First-principles data

| compound | case | method | remark | vertical position of Si above the clean surface's outermost atoms [angstrom] | distance between Si and the closest Rh atom [angstrom] | Bader charge on Si [e] |
|---|---|---|---|---|---|---|
| subsurface Si interstitial in Rh(110) | 1.6 Si atoms/nm², lowest-energy site 2.15–4.3 Å below the surface | rev-vdW-DF2 | metastable, as a structure with a displaced host atom lies over 1 eV lower | -3.76 | 2.19 | 1.77 |